Computed values

When the (110) surface of TiPd2In [Fm-3m] (6.7 Å film) is calculated with HSE (remark: doubtful: it includes the strain energy of another functional's geometry), the γ$_{surf}$ is 1.43 J/m². We ran MACE-MPA-0 (machine-learned potential) on the trigonal Ga$_{3}$Fe$_{2}$ (0001) surface [P$\bar{3}$m1, #164] (14.6-Å-thick slab) and found that its γ$_{surf}$ is 1.30 J/m². We ran DFT-LDA on the tetragonal CuCoTi$_{6}$ (100) surface [I4/mmm, #139] (6.3-Å-thick slab) (remark: doubtful: it includes the strain energy of another functional's geometry) and found that its γ$_{surf}$ is 2.23 J/m². We ran HSEsol on the tetragonal Pt$_{4}$Sr$_{2}$Si$_{3}$ (100) surface [I$\bar{4}$m2, #119] (6.2-Å-thick slab) (remark: doubtful: it includes the strain energy of another functional's geometry) and found that its γ$_{surf}$ is 1.25 J/m².